At the ωB97X-D3(BJ) level, gaseous W(CO)5(py)⁻ (doublet, anion of: pentacarbonyl(pyridine)tungsten) shows a largest C–W–N bond angle of 180 degrees.